Calculated properties

formula; symmetry; case; functional; result
KAu3Cd2; Cmcm; (111) surface; r²SCAN; γ_surf 0.57 J m-2
Ba3ZnO4; R-3c, No. 167; light: 250, lifetime: 1, gap: HSE06, bands: semilocal; HSE06, with r2SCAN's spin-orbit correction; calculated bandgap of the PV cell absorber 3.46 eV